[Boltzmann equation in r2SCAN+rVV10, with Mg's mass set to 112.4] MgCd2Te3 [Cc], temperature: 300, grain: 20, mass of: Mg, mass: 112.4: Γ_4ph/Γ_total of heat-carrying phonons at 300 K (r2SCAN, BTE, mass of one element changed) = 29.1 %, Λ50 at 300 K (phonon BTE, r2SCAN, mass of one element changed) = 133.2 nm, BTE-calculated LTC along the a axis at 300 K using r2SCAN with one element assigned a different mass = 4.47 W/m·K, κL along b at 300 K (r2SCAN, phonon BTE, modified mass for one element) = 4.27 W/m·K, c-axis lattice thermal conductivity at 300 K from the Boltzmann transport equation in r2SCAN with the atomic mass of one element altered = 4.55 W/m·K, mean LTC at 300 K and 20 nm grain size from BTE calculations with the r2SCAN meta-GGA after changing one element's atomic mass = 1.24 W/m·K
[Boltzmann equation in r2SCAN, with Zn's mass set to 200.6] MgZn2Te3 [Cc], temperature: 300, mass of: Zn, mass: 200.6: Γ_4ph/Γ_total of heat-carrying phonons at 300 K (r2SCAN, BTE, mass of one element changed) = 11.0 %, Λ50 at 300 K (phonon BTE, r2SCAN, mass of one element changed) = 251.1 nm, BTE-calculated LTC along the a axis at 300 K using r2SCAN with one element assigned a different mass = 4.33 W/m·K, κL along b at 300 K (r2SCAN, phonon BTE, modified mass for one element) = 3.79 W/m·K, c-axis lattice thermal conductivity at 300 K from the Boltzmann transport equation in r2SCAN with the atomic mass of one element altered = 4.31 W/m·K
[Boltzmann equation in r2SCAN+rVV10, with Mg's mass set to 65.4] Mg2Cd2TeSe3 [C2], temperature: 300, mass of: Mg, mass: 65.4: Γ_4ph/Γ_total of heat-carrying phonons at 300 K (r2SCAN, BTE, mass of one element changed) = 17.0 %, Λ50 at 300 K (phonon BTE, r2SCAN, mass of one element changed) = 91.4 nm, BTE-calculated LTC along the a axis at 300 K using r2SCAN with one element assigned a different mass = 4.44 W/m·K, κL along b at 300 K (r2SCAN, phonon BTE, modified mass for one element) = 4.31 W/m·K, c-axis lattice thermal conductivity at 300 K from the Boltzmann transport equation in r2SCAN with the atomic mass of one element altered = 4.41 W/m·K
[Boltzmann equation in r2SCAN, with Mg's mass set to 60] Mg3Se2S [Cc], temperature: 300, mass of: Mg, mass: 60.0: Γ_4ph/Γ_total of heat-carrying phonons at 300 K (r2SCAN, BTE, mass of one element changed) = 10.4 %, Λ50 at 300 K (phonon BTE, r2SCAN, mass of one element changed) = 104.2 nm, BTE-calculated LTC along the a axis at 300 K using r2SCAN with one element assigned a different mass = 11.72 W/m·K, κL along b at 300 K (r2SCAN, phonon BTE, modified mass for one element) = 10.32 W/m·K, c-axis lattice thermal conductivity at 300 K from the Boltzmann transport equation in r2SCAN with the atomic mass of one element altered = 11.57 W/m·K
[Boltzmann equation in r2SCAN, with Se's mass set to 32.1] Zn3SeS2 [Cc], temperature: 300, grain: 20, mass of: Se, mass: 32.1: Γ_4ph/Γ_total of heat-carrying phonons at 300 K (r2SCAN, BTE, mass of one element changed) = 20.9 %, Λ50 at 300 K (phonon BTE, r2SCAN, mass of one element changed) = 294.5 nm, BTE-calculated LTC along the a axis at 300 K using r2SCAN with one element assigned a different mass = 29.99 W/m·K, κL along b at 300 K (r2SCAN, phonon BTE, modified mass for one element) = 27.29 W/m·K, c-axis lattice thermal conductivity at 300 K from the Boltzmann transport equation in r2SCAN with the atomic mass of one element altered = 29.37 W/m·K, mean LTC at 300 K and 20 nm grain size from BTE calculations with the r2SCAN meta-GGA after changing one element's atomic mass = 3.77 W/m·K
[Boltzmann equation in r2SCAN, with S's mass set to 97] Cu6Zn3Sn3Se4S8 [Cm], temperature: 300, mass of: S, mass: 97.0: Γ_4ph/Γ_total of heat-carrying phonons at 300 K (r2SCAN, BTE, mass of one element changed) = 13.1 %, Λ50 at 300 K (phonon BTE, r2SCAN, mass of one element changed) = 138.7 nm, BTE-calculated LTC along the a axis at 300 K using r2SCAN with one element assigned a different mass = 6.42 W/m·K, κL along b at 300 K (r2SCAN, phonon BTE, modified mass for one element) = 6.52 W/m·K, c-axis lattice thermal conductivity at 300 K from the Boltzmann transport equation in r2SCAN with the atomic mass of one element altered = 5.66 W/m·K
[Boltzmann equation in r2SCAN+rVV10, with Zn's mass set to 24.3] Zn3Se2S [Cc], temperature: 300, grain: 20, mass of: Zn, mass: 24.3: Γ_4ph/Γ_total of heat-carrying phonons at 300 K (r2SCAN, BTE, mass of one element changed) = 11.2 %, Λ50 at 300 K (phonon BTE, r2SCAN, mass of one element changed) = 234.9 nm, BTE-calculated LTC along the a axis at 300 K using r2SCAN with one element assigned a different mass = 18.63 W/m·K, κL along b at 300 K (r2SCAN, phonon BTE, modified mass for one element) = 16.85 W/m·K, c-axis lattice thermal conductivity at 300 K from the Boltzmann transport equation in r2SCAN with the atomic mass of one element altered = 19.52 W/m·K, mean LTC at 300 K and 20 nm grain size from BTE calculations with the r2SCAN meta-GGA after changing one element's atomic mass = 3.35 W/m·K
[Boltzmann equation in r2SCAN+rVV10, with Mg's mass set to 200.6] MgHg2Te3 [Cc], temperature: 300, mass of: Mg, mass: 200.6: Γ_4ph/Γ_total of heat-carrying phonons at 300 K (r2SCAN, BTE, mass of one element changed) = 41.5 %, Λ50 at 300 K (phonon BTE, r2SCAN, mass of one element changed) = 9.7 nm, BTE-calculated LTC along the a axis at 300 K using r2SCAN with one element assigned a different mass = 0.60 W/m·K, κL along b at 300 K (r2SCAN, phonon BTE, modified mass for one element) = 0.57 W/m·K, c-axis lattice thermal conductivity at 300 K from the Boltzmann transport equation in r2SCAN with the atomic mass of one element altered = 0.63 W/m·K